First-principles data

compound & case & method & remark & distance of the Si atom from the lattice site, charge +6 [Å] & distance of the Si atom from the lattice site, charge +4 [Å] & nearest-neighbor Si-O distance (charge state +2) [Å] & distance of the Si atom from the lattice site, charge +2 [Å] \\
\hline
rutile tin dioxide & Si substitutional on O & DD-RSH-CAM & this charge state isn't settled & 1.70 & 1.74 & 1.62 & 2.09 \\